According to LDA, Be3HgS4 (P-43m) has a lowest zone-center optical phonon frequency (negative if imaginary) of 88.99 1/cm.

At the PET-OMAD-S (machine-learned potential) level, As2 Ba1 Ge2 (P4_2mc, tetragonal) (sheared by +3% between the [001] and [100] axes) shows an elastic strain energy of 2.036 meV atom⁻¹ and a τ_shear of 0.840 GPa.